First-principles data

## O at the Σ5(001) twist GB in fcc Rh, number of solute atoms per unit GB area = 1.38 nm⁻²
GGA-PBEsol results
remark: the same calculation in r2SCAN missed its lab check
most negative segregation energy among the sites, from the most stable site in bulk Rh (negative = attractive): -1.14 eV